Simulation summary

## p(2×1)-O/Mo(110) (0.5 ML, threefold hollow), surface Mo atom (bonded to O and 10 Mo, and to Cl of the adsorbate; 1.1 Å below the adsorbate-free surface's top heavy atom; one of 5 alike) beside reacted MoCl5 (split into Cl4Mo (on Mo and O) and Cl (on Mo)), surface coverage 0.89 nm⁻²
PBEsol ΔSCF on r2SCAN+rVV10 geometries results
remark: its lab check passed, but had no case like this; other products may be lower
Mo 3d5/2 core-level binding energy relative to EF (calibrated against one experimental peak): 228.06 eV
Mo 3d5/2 core-level shift with respect to the substrate line: 0.17 eV

## bare W(110), Mo atom (in Cl2Mo; bonded to 2 Cl, and to 4 W of the surface) of reacted MoOCl4 (split into Cl2Mo (on W), O (on W) and 2 × Cl (on W)), coverage 0.88 per nm²
PBEsol ΔSCF on r2SCAN+rVV10 geometries results
remark: its lab check passed, but had no case like this; its calibration, in a metal, may not carry over; other products may be lower; less sure for a transition metal in a compound
Mo 3d5/2 core-level binding energy relative to EF (calibrated against one experimental peak): 227.45 eV

## (101) surface of α-cristobalite SiO2 with a single-silanol density of 4.9 nm⁻², Mo atom (in C8H18MoN2; bonded to 2 N, and to O of the surface) of the adsorbed product of the step O-Mo(NtBu)2(NMe2)* + H → O-Mo(NtBu)2* + HNMe2 (earlier: Mo(NtBu)2(NMe2)2 binds at O-H and loses NMe2 as HNMe2), surface coverage 0.61 nm⁻²
r2SCAN ΔSCF on r2SCAN+rVV10 geometries results
remark: its lab check passed, but had no case like this; its calibration, in a metal, may not carry over; the product may have lower forms; about the mean of a spin-split line; less sure for a transition metal in a compound
Mo 3d5/2 XPS binding energy referred to the vacuum level of the surface before adsorption and calibrated to a single measured peak: 235.72 eV

## pristine Cu(111), Mo atom (bonded to 5 Cl, and to 3 Cu of the surface) of intact adsorbed MoCl5, surface coverage 1.14 nm⁻²
RPBE ΔSCF on r2SCAN+rVV10 geometries results
remark: its lab check passed, but had no case like this; its calibration, in a metal, may not carry over; about the mean of a spin-split line; may include a change of magnetic state; less sure for a transition metal in a compound
Mo 3d5/2 core-level binding energy relative to EF (calibrated against one experimental peak): 228.46 eV

## Si0.5Ge0.5(100) slab with one Si-bound OH and one Ge-bound H per dimer, alternating between the two sides of the row, Mo atom (bonded to 2 O and 2 Cl, and to O of the surface) of intact adsorbed MoO2Cl2, surface coverage 0.82 nm⁻²
HSE06 ΔSCF on r2SCAN+rVV10 geometries results
remark: its lab check passed, but had no case like this; one random arrangement of the alloy; its calibration, in a metal, may not carry over; at best metastable, as a reacted form is lower; less sure, as electrons probably drifted into a level that the hole pulls down; functionals disagree widely; less sure for a transition metal in a compound
Mo 3d5/2 XPS binding energy referred to the vacuum level of the surface before adsorption and calibrated to a single measured peak: 237.05 eV

## bare Co(0001), Mo atom (in Cl3MoO; bonded to O and 3 Cl, and to Co of the surface) of the adsorbed product of the step MoOCl4 → MoOCl3* + Cl*, coverage 1.19 per nm²
PBEsol ΔSCF on r2SCAN+rVV10 geometries results
remark: its lab check passed, but had no case like this; its calibration, in a metal, may not carry over; the product may have lower forms; about the mean of a spin-split line; less sure for a transition metal in a compound
Mo 3d5/2 core-level binding energy relative to EF (calibrated against one experimental peak): 228.60 eV

## bare TiN(100), Mo atom (bonded to 6 C) of intact adsorbed Mo(CO)6, coverage 0.86 per nm²
PBEsol ΔSCF on r2SCAN+rVV10 geometries results
remark: its lab check passed, but had no case like this; its calibration, in a metal, may not carry over; less sure for a transition metal in a compound
Mo 3d5/2 core-level binding energy relative to EF (calibrated against one experimental peak): 228.61 eV

## hydroxyl-terminated bixbyite In2O3(111) with 3.4 bridging OH groups per square nanometer, Mo atom (in ClMoO2; bonded to 2 O and Cl, and to O of the surface) of the adsorbed product of the step O-H* + MoO2Cl2 → O-MoO2Cl* + HCl, surface coverage 0.56 nm⁻²
PBEsol ΔSCF on r2SCAN+rVV10 geometries results
remark: its lab check passed, but had no case like this; its calibration, in a metal, may not carry over; the product may have lower forms; less sure, as electrons probably drifted into a level that the hole pulls down; functionals disagree widely; less sure for a transition metal in a compound
Mo 3d5/2 XPS binding energy referred to the vacuum level of the surface before adsorption and calibrated to a single measured peak: 236.44 eV

## Si(100)-(2×1) with every dimer capped by one OH and one H, the OH groups aligned on one side of the row, Mo atom (in MoO2; bonded to 2 O, and to 2 O of the surface) of the adsorbed product of the step O-H* + O-MoO2Cl* → (O)2MoO2* + HCl (earlier: MoO2Cl2 binds at O-H and loses Cl as HCl), surface coverage 0.85 nm⁻²
r2SCAN ΔSCF on r2SCAN+rVV10 geometries results
remark: its lab check passed, but had no case like this; its calibration, in a metal, may not carry over; the product may have lower forms; less sure, as electrons probably drifted into a level that the hole pulls down; functionals disagree widely; less sure for a transition metal in a compound
Mo 3d5/2 XPS binding energy referred to the vacuum level of the surface before adsorption and calibrated to a single measured peak: 236.13 eV

## bare (-111) surface of monoclinic HfO2, Mo atom (bonded to 2 O and 2 Cl, and to 2 O of the surface) of intact adsorbed MoO2Cl2, surface coverage 0.76 nm⁻²
HSE06 ΔSCF on r2SCAN+rVV10 geometries results
remark: its lab check passed, but had no case like this; its calibration, in a metal, may not carry over; less sure, as electrons probably drifted into a level that the hole pulls down; functionals disagree widely; less sure for a transition metal in a compound
Mo 3d5/2 XPS binding energy referred to the vacuum level of the surface before adsorption and calibrated to a single measured peak: 238.41 eV